DFT results

Within TPSS, InAlSb2 (Amm2) (remark: doubtful: it includes the strain energy of another functional's geometry) is found to have a ΔHf of 0.08 eV atom⁻¹.
Within r2SCAN, AuIn4 (I4/mmm) is found to have a ΔHf of -0.06 eV atom⁻¹.
CdGa2Sb2 (Cmmm) was studied in PBE (remark: doubtful: it includes the strain energy of another functional's geometry), where its ΔHf equals 0.17 eV atom⁻¹.
Within rev-vdW-DF2, CdHg2ZnTe4 (Pmm2) is found to have a ΔHf of -0.22 eV atom⁻¹.